compound & symmetry & theory & remark & E_form [eV atom⁻¹] \\
\hline
Rh2CoPtAl4 & R-3m, No. 166 & rev-vdW-DF2 & doubtful: it includes the strain energy of another functional's geometry & -0.89 \\
V4MoSi3C8 & P3m1 & PET-OMat-S (machine-learned potential) & - & 0.12 \\
Ti3NbSe3Te5 & P3m1, No. 156 & r2SCAN+rVV10 & - & -0.84 \\
PtCoGa & C2/m, No. 12 & MACE-MPA-0 (machine-learned potential) & - & -0.34 \\
BiCuO2 & R-3m & HSE06 & - & -0.79 \\
MgY2Ag & P4mm, No. 99 & r2SCAN & - & -0.12 \\
ZnSnO3 & Amm2 & LDA & - & -1.48 \\
N2Te3O & Cc & r2SCAN+D3(BJ) & doubtful & 0.32 \\
Y2PdMn3Al4 & P-4m2, No. 115 & r2SCAN & - & -0.39 \\
Sc3GeN & Pm-3m, No. 221 & PBEsol & - & -1.30 \\
NiZn2Cu4 & R3m, No. 160 & SevenNet-0 (machine-learned potential) & - & -0.03 \\
Hg7STe6 & I-4m2, No. 119 & PBEsol+D3 & doubtful: it includes the strain energy of another functional's geometry & -0.06 \\